Computed values

compound, system, functional, remark, C_Q (e²qQ/h) of ¹⁷O [MHz], asymmetry parameter of the nuclear quadrupole interaction
amorphous InGaZnO4 of low density (5.24 g/cm³), "O atom (bonded to 1 In, 2 Ga and 1 Zn at 1.83 to 2.65 Å), defect-free, quenched sample 8", r²SCAN, such values missed their lab check; a learned potential made the glass, -3.30, 0.79